First-principles data

| formula | space group | theory | remark | result |
|---|---|---|---|---|
| GeSc4Te4 | C2/m, No. 12 | HSE06 | without scattering by electrons | lattice thermal conductivity along the a axis at room temperature from the Boltzmann transport equation with HSE06 3.65 W m-1 K-1; lattice contribution to the thermal conductivity along b at room temperature (Boltzmann transport, HSE06 hybrid functional) 5.69 W m-1 K-1; lattice part of the thermal conductivity parallel to c at room temperature (Boltzmann transport theory, HSE06 hybrid DFT) 3.57 W m-1 K-1; HSE06-BTE average κ_lat at room temperature with no isotope scattering 4.41 W m-1 K-1; HSE06 BTE lattice thermal conductivity κ_L in the best-conducting direction at room temperature 5.69 W m-1 K-1 |
| BLaO5Si | P3121, No. 152 | HSE06 | - | lattice thermal conductivity along the a axis at room temperature from the Boltzmann transport equation with HSE06 3.39 W m-1 K-1; lattice contribution to the thermal conductivity along b at room temperature (Boltzmann transport, HSE06 hybrid functional) 3.39 W m-1 K-1; lattice part of the thermal conductivity parallel to c at room temperature (Boltzmann transport theory, HSE06 hybrid DFT) 5.93 W m-1 K-1; thermal-conductivity-weighted median phonon mean free path at room temperature from HSE06 BTE calculations 43.4 nm; HSE06-BTE average κ_lat at room temperature with no isotope scattering 4.27 W m-1 K-1; fraction of the scattering of heat-carrying phonons arising from four-phonon (4ph) processes in an HSE06 Boltzmann transport calculation at room temperature 5.6 % |
| CaMg2Ga2N4 (calcium magnesium gallium nitride) | Cm, No. 8 | HSE06 | - | lattice thermal conductivity along the a axis at room temperature from the Boltzmann transport equation with HSE06 7.48 W m-1 K-1; lattice contribution to the thermal conductivity along b at room temperature (Boltzmann transport, HSE06 hybrid functional) 14.31 W m-1 K-1; lattice part of the thermal conductivity parallel to c at room temperature (Boltzmann transport theory, HSE06 hybrid DFT) 8.20 W m-1 K-1; thermal-conductivity-weighted median phonon mean free path at room temperature from HSE06 BTE calculations 47.5 nm; HSE06-BTE average κ_lat at room temperature with no isotope scattering 10.45 W m-1 K-1; fraction of the scattering of heat-carrying phonons arising from four-phonon (4ph) processes in an HSE06 Boltzmann transport calculation at room temperature 5.4 % |
| YNiF5 (yttrium nickel fluoride) | C2/c, No. 15 | HSE06 | without scattering by spins | lattice thermal conductivity along the a axis at room temperature from the Boltzmann transport equation with HSE06 6.75 W m-1 K-1; lattice contribution to the thermal conductivity along b at room temperature (Boltzmann transport, HSE06 hybrid functional) 3.72 W m-1 K-1; lattice part of the thermal conductivity parallel to c at room temperature (Boltzmann transport theory, HSE06 hybrid DFT) 4.32 W m-1 K-1; HSE06-BTE average κ_lat at room temperature with no isotope scattering 5.07 W m-1 K-1; HSE06 BTE lattice thermal conductivity κ_L in the best-conducting direction at room temperature 7.15 W m-1 K-1 |